DFT results

Calculations on a free-standing Hf0.5Zr0.5O2 slab (parent phase: non-polar orthorhombic Pbcn, orientation: (011), cation layers: 8) (hkl relative to a 4.9 Å × 5.7 Å × 5.2 Å cell, alternating Hf and Zr cation planes, each surface covered with 2 H2O per 38 Å² cell) with r²SCAN on r²SCAN+rVV10 geometries (remark: the same calculation in r2SCAN+rVV10 missed its lab check; it may have no barrier to the lower form; only metastable) yield a γ_surf (mean of both faces, relative to the crystal and free H2O at 0 K) of 0.35 J/m^2 and an adsorption energy per H2O relative to the bare film (negative if favorable) of -1.653 eV.
Calculations on CO on GaN(0001) with 0.75 Cl per top Ga atom (associative (non-dissociative) adsorption at 0.95 nm⁻²) with RPBE-D3//r²SCAN+rVV10 (remark: not checked against measurements; distant slab atoms move, so it may depend on the cell's size; the slab has an unscreened polarization field) yield a binding energy to the surface (negative if bound) of -0.03 eV.
Calculations on a single Ir adatom at a B step (with a triangular microfacet) of Os(0001) with r²SCAN+rVV10 (remark: this method missed its lab check on barriers) yield a migration barrier on the upper terrace, by hopping of 0.709 eV, a migration barrier along the step bottom, by hopping of 0.861 eV, an E_hop for descent over the step (from the upper edge) of 0.235 eV and a Schwoebel barrier for hopping over the step edge (descent saddle less terrace saddle) of -0.408 eV.
With r²SCAN on HSE06 geometries, we obtain for Ca on Al's site next to Li on Al's site in wurtzite AlN (P63mc) (charge 0, spin 1/2, about C1 symmetry) a total aluminum spin population of 0.04 electrons, a total calcium spin population of 0.01 electrons, a total lithium spin population of 0.04 electrons and a total nitrogen spin population of 0.90 electrons.
Calculations on the elementary step CHC(O)CC(O)O* + O* → CC(O)CC(O)O* + OH* on Ir(100) with rev-vdW-DF2 (remark: this method missed its lab check; a lower minimum lies just before the saddle) yield an activation barrier with respect to the separately adsorbed reactants of 0.70 eV.
With r2SCAN, we obtain for an O atom (bonded to 2 In and 1 Ga at 1.86 to 2.31 Å) in amorphous InGaZnO4 (cooled at 3 K/ps) (defect-free, quenched sample 6) (remark: such values missed their lab check; a learned potential made the glass) a NQCC C_Q for ¹⁷O of -2.93 MHz and an EFG asymmetry parameter η of 0.85.
Calculations on the Σ59 (553)[1-10] symmetric tilt grain boundary in fcc Cu (uniaxial tension normal to the boundary at 0 K, in-plane lattice fixed, 50-site bicrystal, narrowest width 2.5 Å, boundary spacing 12 Å, 450 eV plane-wave cutoff, strain relative to the clean bicrystal's length) with r2SCAN yield a d(Cu–Cu) of the most-stretched pair at ε = 0% of 2.59 angstrom and a max. cavity radius r_max (to nearest nucleus, ε = 0%) of 2.0 angstrom.
With ωB97X-D3(BJ), we obtain for the gas-phase TS for protolytic formation of Ta(CH3O)2(OH)3 from Ta(CH3O)3(OH)2 and H2O with release of CH3OH (S = 0 pathway) a length of the breaking Ta–O bond of 2.18 angstrom, a bond order (Mayer) of the Ta–O bond undergoing cleavage of 0.54, a length of the breaking H–O bond of 1.22 angstrom, a bond order (Mayer) of the H–O bond undergoing cleavage of 0.49, a forming Ta–O bond length of 2.20 angstrom and a Mayer bond order (MBO) of the Ta–O bond being formed of 0.57.
With rev-vdW-DF2 on r²SCAN+rVV10 geometries, we obtain for the reaction Al-O + NH3 → Al-NH2 + H-O of one molecule with one Al-O bond in amorphous Al2SiO5 (at one 1.72 Å bond picked for a low transition state and for a low product, with the attacked Al bonded to 4 O, and the leaving O to 2 Al at an angle of 169° to the bond) (remark: barely checked against measurements; a learned potential made the glass; other bonds change too; probably about 0.2 eV too low, to judge by coupled cluster on molecules; the search is unsure in glasses with a metal; the attacked bond doesn't fully break) a transition state energy ETS (referenced to the free gas and pristine glass) of -0.28 eV.
Calculations on an O atom (bonded to 4 In; 2.35 Å from the defect) at an O vacancy (charge 0; the missing O was bonded to 4 In; nearest metals In at 2.0 Å, In at 2.0 Å, In at 2.5 Å, In at 2.6 Å and In at 3.3 Å) in amorphous In-Zn oxide (In:Zn = 2:1) with r2SCAN (remark: such values missed their lab check; a learned potential made the glass; it may ionize in a larger cell; includes a lasting rearrangement of the glass) yield a NQCC C_Q for ¹⁷O of 2.36 MHz and an EFG asymmetry parameter η of 0.64.
With harmonic transition-state theory on RPBE//rev-vdW-DF2, we obtain for H abstraction from HCOOH* by Me-amd* yielding HCOO* and HMe-amd* on the (0001) surface of cobalt (HMe-amd: N,N'-dimethylacetamidine, Me-amd: N,N'-dimethylacetamidinate) a log10 of the site-normalized forward rate constant in s⁻¹ at unit coverages, 200 °C of 8.7, a log10 of the site-normalized forward rate constant in s⁻¹ at unit coverages, 300 °C of 9.3, a log10 of the site-normalized forward rate constant in s⁻¹ at unit coverages, 400 °C of 9.8 and a log10(k_rev/s⁻¹) at 300 °C, per site at unit coverages of 10.7.
Calculations on the gas-phase ligand exchange TaH3Cp2 + Al(CH3)3 → TaH3(CH3)Cp + Al(CH3)2Cp with ωB97X-D3(BJ) yield an entropy of reaction at 298 K and 1 bar of 34.4 J/(mol K) and a zero-point energy difference (products minus reactants) of -8.6 kJ mol⁻¹.
Calculations on the band of the antisymmetric N-C stretch of CH3 bonded to N (3 modes per cell) at the reacting site after the step O-H* + Hf(NMe2)4 → O-Hf(NMe2)3* + HNMe2 on Si0.5Ge0.5(100) with each dimer bearing OH at its Si end and H at its Ge end, on alternating sides from dimer to dimer along the row (simulation cell of 1.2 nm²) with rev-vdW-DF2 (remark: not checked against measurements; one random arrangement of the alloy; the product may have lower forms) yield an integrated IR absorption intensity per cell, polarised along the surface normal of 33 km/mol.
Calculations on gas-phase ligand exchange between Hf(CH3)2Cl2 and Al(CH3)3 to form Hf(CH3)3Cl and Al(CH3)2Cl with PBE0-D3(BJ)//ωB97X-D3(BJ) (remark: not checked against measurements) yield an enthalpy of reaction at 298 K of 35.4 kJ mol⁻¹.
Calculations on an O atom (bonded to 3 In and 1 Zn; 3.64 Å from the defect) at an O vacancy with one H 2.8 Å away (charge -1; as H on metal; the missing O was bonded to 4 In; the metals nearest to the vacant site are In at 1.7 Å, In at 2.0 Å, In at 2.2 Å, In at 2.4 Å and Ga at 3.4 Å) in amorphous In-Ga-Zn oxide (In:Ga:Zn = 3:2:1) with r2SCAN (remark: not checked against measurements; a learned potential made the glass; it may ionize in a larger cell; metals trap two of the electrons, and in HSE06 such forms are almost never as stable as charge +1; without the cell's charged background, about 0.2 eV higher per unit of positive charge; with the core hole its sign may differ) yield an initial-state O 1s core-level binding energy shift relative to the O average in the defect-free film of -0.42 eV and a defect-induced initial-state shift in the O 1s binding energy of the same atom of -0.17 eV.
With HSE06 on r²SCAN geometries, we obtain for an In atom (bonded to 6 O; 3.62 Å from the defect) at an O vacancy (charge 0; the missing O was bonded to 1 In and 2 Ga; nearest metals In at 1.6 Å, Ga at 1.7 Å, Ga at 2.2 Å, Zn at 3.4 Å and Zn at 3.5 Å) in amorphous multicomponent oxide with In, Ga and Zn cations in a mole ratio of 2:1:1 (remark: such values missed their lab check, which had only other elements; a learned potential made the glass) a quadrupole coupling constant C_Q of ¹¹⁵In of -130 MHz.
With r2SCAN, we obtain for Sb migration by the vacancy mechanism in V2N (P-31m) (on V's site, paired with a vacancy of V) (remark: not checked against measurements; the host rearranges differently round the pair and the lone vacancy) an Eb(solute–vacancy), with Eb > 0 for attraction of 2.25 eV.
Calculations on Mg migration by the interstitial mechanism in MoC (P-6m2) with PBEsol on r²SCAN geometries (remark: not checked against measurements) yield a barrier to migration parallel to the (001) plane of 1.26 eV, an upper limit on the migration energy for diffusion in all three dimensions of 3.77 eV and a formation energy of the highest transition state for Mg migration, referenced to bulk Mg of 9.40 eV.
With r2SCAN, we obtain for a Ga atom (neighbours O at 1.81, 1.83, 1.91 and 1.95 Å; nearest metal Zn at 2.96 Å; 3.86 Å from the defect) at interstitial H (charge +1; as a hydroxyl; nearest metals Ga at 2.3 Å, Ga at 2.4 Å, Zn at 2.5 Å, Zn at 2.9 Å and Ga at 3.1 Å) in amorphous multicomponent oxide with In, Ga and Zn cations in a mole ratio of 1:3:2 (remark: not checked against measurements; a learned potential made the glass; includes a lasting rearrangement of the glass; without the cell's charged background, about 0.2 eV higher per unit of positive charge; with the core hole its sign may differ) an initial-state Ga 1s core-level binding energy shift relative to the Ga average in the defect-free film of 0.34 eV and a defect-induced initial-state shift in the Ga 1s binding energy of the same atom of 0.21 eV.
With r²SCAN+rVV10//rev-vdW-DF2, we obtain for the reaction Cu(P(CH3)3)(acac)* → Cu(P(CH3)3)* + acac* on Al/Cu-terminated θ-CuAl2(101) (acac: acetylacetonate) (remark: the same calculation in rev-vdW-DF2 missed its lab check; no saddle, as the path falls straight to the products; the top lies below the separated reactants or products) an E_max(proposed path) − E(adsorbed reactant) of -0.05 eV and an apparent activation energy along the proposed path, relative to the reactant in the gas phase of -3.09 eV.
With ωB97M-V/C-PCM//B3LYP-D4, we obtain for Sn-O bond breaking by H2O2(aq), without O-O scission, in SnO2 modeled as a Sn(OH)F2-OSn(OH)3 cluster (with 3 extra explicit water molecules and 1 M etchant, route where the new group first attaches to the metal) (remark: this method missed its lab check; rough, as its top isn't a saddle; the metal has fewer neighbors than in many solids, so may react far more easily than its film; the metal may hold too few waters; ωB97M-V's barriers on metals are below measured ones; forms with a further bridge, which can be much lower, were left out) a ΔG‡ at 25 °C (maximum rise in G from the reactants or any prior on- or off-path minimum) of 71.2 kJ mol⁻¹ and a log10 of the pseudo-first-order Eyring rate constant per bond in s⁻¹ at 25 °C and 1 mol/L etchant of 0.3.
With HSE06 ΔSCF on r²SCAN+rVV10 geometries, we obtain for a C atom (bonded to 3 C and Ru; one of 2 alike) of intact adsorbed Ru(EtCp)2 on bare Cu2O(111) (coverage 0.81 per nm²) (remark: its lab check passed, but had no case like this; another termination may be more stable; the surface is metastable, as it has a lower form; less sure, as electrons probably drifted into a level that the hole pulls down) a C 1s binding energy (referenced to the vacuum level of the adsorbate-free surface, calibrated to one measured line) of 290.39 eV.
Calculations on one He atom in LaAlO3 glass (energetically preferred site in one glass model, centered 2.38 Å from the nearest atom of the unperturbed network, closest approach He–O at 2.55 Å, guest at rest) with r²SCAN+rVV10 (remark: a learned potential made the glass) yield a highest harmonic eigenfrequency of the guest with the glass immobilised of 340 cm-1 and a 2nd highest harmonic vibrational wavenumber of the guest in the rigid glass of 250 cm-1.
Calculations on the reaction SiH3N(CH3)2* → N(CH3)2* + SiH3* on Si-terminated Mo3Si(110) precovered with 16.3 O per nm² (1.35 nm² cell) with rev-vdW-DF2 (remark: the barrier may be too high, as the path starts above the reactants' lowest state; the surface itself rearranges; counts from the reactant's rearranged layer; the top may be too high, as its layer is in a higher form than the reactant's; the search may have missed a lower arrangement of the layer; may include a further rebuilding of the surface) yield a transition-state N–Si bond length for the bond being broken of 2.43 angstrom, a transition-state imaginary-mode wavenumber with immobile slab atoms, sign dropped of 100 cm-1, a q_Bader(ads) at the TS of -0.19 e and a zero-point vibrational energy correction to the forward reaction barrier of -0.05 eV.
Calculations on a Ga atom (bonded to 4 O; 2.39 Å from the defect) at interstitial H (charge +1; as a hydroxyl; nearest metals Ga at 2.4 Å, Ga at 2.6 Å, Ga at 2.9 Å, Ga at 2.9 Å and In at 3.1 Å) in amorphous InGaO_x (In/Ga = 1/5) with r2SCAN (remark: such values missed their lab check; a learned potential made the glass; includes a lasting rearrangement of the glass) yield a ⁷¹Ga quadrupolar coupling constant C_Q of -15.7 MHz and an EFG asymmetry parameter η of 0.72.
Calculations on a Fe substitutional on Zr (Fe_{Zr}) in monoclinic ZrO2 (M_tot = 5 μ_B at q = -1, M_tot = 4 μ_B at q = -2) with HSE06 (remark: the host also self-traps holes; such values missed their lab check) yield a spectral width of the emission at T = 0 K (h⁺ capture, initial q = -2) of 0.55 eV.
With PW6B95-D3(BJ)//ωB97X-D3(BJ), we obtain for the gas-phase abstraction Mo((CH3)3CN)2(N(CH3)2)2 + CH3 → Mo((CH3)3CN)2(CH3NCH2)(N(CH3)2) + CH4 (remark: the same calculation in ωB97M-V missed its lab check on activation energies) a Δ‡H at 298 K (doublet PES, referenced to separated reactants) of 17.6 kJ mol⁻¹.
Calculations on the reactant-side complex (gas-phase ligand exchange, HfH2I2 + SiH4 → HfH3I + SiH3I) (spin-zero state) with PW6B95-D3(BJ)//ωB97X-D3(BJ) (remark: not checked against measurements) yield a relative enthalpy at 298 K (vs. separated reactants) of -44.1 kJ mol⁻¹.
With rev-vdW-DF2//r²SCAN+rVV10, we obtain for the reaction H2O(g) → O(surface) + H2(g) on O-covered Pd(111) at a coverage of 3.8 O atoms/nm², starting from the clean surface (cell area 0.79 nm²) (remark: r2SCAN+rVV10 missed its lab check; its electronic state is in doubt; r2SCAN+rVV10's magnetism here may be an artefact) a mean energy change of the reaction on going from zero to this coverage of 1.02 eV.
Calculations on Si–Ge scission in SiGe by F⁻(aq) with NH4⁺(aq) (cluster model: Si(GeH3)2(OH)-GeH3) (associative route in 1 M pre-associated etchant with 3 extra explicit solvent waters) with ωB97M-V/SMD//B3LYP-D4 (remark: this method missed its lab check) yield a ΔG of the reactant complex vs. separated reactants (25 °C) of 18.5 kJ mol⁻¹, a Gibbs free energy of the first intermediate (adduct) relative to the separated reactants at 25 °C of 30.9 kJ mol⁻¹, a Gibbs free energy of TS2 (Si–Ge bond cleavage) relative to the separated reactants at 25 °C of 45.1 kJ mol⁻¹, a G_rel of intermediate 2 after bond scission and attachment of a new group to the center (25 °C, reference: separated reactants) of 33.9 kJ mol⁻¹, a Gibbs free energy of TS3 (H transfer) relative to the separated reactants at 25 °C of 39.3 kJ mol⁻¹ and a ΔG of the product complex vs. separated reactants (25 °C) of -52.0 kJ mol⁻¹.
With DD-PBE0 on HSE06 geometries, we obtain for a vacancy–Hf defect pair (V_{Al}–Hf_{Al}) in theta-Al2O3 (charge +1, spin 3/2, on the Al site with 4 O at a mean 1.77 Å and the Al site with 4 O at a mean 1.77 Å, about Cs symmetry, nucleus: O with 3 Al at 1.76 to 1.89 Å, 2.46 Å from the atom with the most spin, mean of 2 alike) (remark: the ground state is unsure) a ¹⁷O Fermi contact term of -9.56 MHz, an anisotropic part b of the ¹⁷O hyperfine interaction (A∥ = a_iso + 2b) of -5.25 MHz, an electric quadrupole interaction constant eQV_zz/h of O-17 of 2.15 MHz and a Voronoi atomic spin population ρ of 0.085 electrons.
Calculations on the etch step *Ir + *OH + HF(g) → *Ir-F + H2O(g) (HF turning OH into H2O; once the site has reacted with 1 HF) on clean IrO2(110) slab (cell area 1.20 nm²) with r²SCAN+rVV10 (remark: not checked against measurements; a better way to the gas may need less; a structure isn't fully relaxed; other bonds change too; the saddle covers only part of the step) yield a largest cumulative energy rise from any state to a later one on the reaction and desorption pathway of 2.71 eV.